r2SCAN+rVV10 gives the reaction Si-N + HBr → Si-Br + H-N of one molecule with one Si-N bond in Si-rich hydrogenated amorphous silicon nitride (a-SiN:H, 13 at.% H, Si52N56H16 supercell) (at one 1.75 Å bond picked as typical, with the attacked Si bonded to 1 H and 3 N, and the leaving N to 3 Si at angles of 108° and 133° to the bond, with the molecule beside it, before it reacts) (remark: the glass is a bond-switching model) a distance from the attacked Si to the leaving N of 1.75 Å, a distance from the attacked Si to the molecule's Br of 3.42 Å, a distance from the molecule's Br to the transferred H of 1.44 Å and a distance from the leaving N to the transferred H of 2.63 Å.